First-principles data

With r²SCAN+rVV10, we obtain for RuO4 adsorbed on α-quartz SiO2(0001) with 9.7 geminal silanols per nm² (coverage 0.70 per nm², intact) a min. nonbonded d(Ru···O), Ru in adsorbate, O in surface of 3.11 Å and a largest change in Ru-O bond length on adsorption of 0.008 Å.